DFT results

Task: estimate the LDA result for TiTa2B4 (space group Immm).
Answer: atomic volume 9.8 Å3/atom

Task: estimate the r²SCAN+rVV10 result for Sc3CoAl3Ge2 (space group P-62m) (+1% equibiaxial strain in (10-10)).
Answer: atomic volume 16.9 Å3/atom

Task: estimate the HSE06+D3(BJ) result for Nb2HgCl6 (space group C2/m).
Answer: atomic volume 22.6 Å3/atom

Task: estimate the r2SCAN result for BaPdAlGa (space group R3m).
Answer: atomic volume 25.4 Å3/atom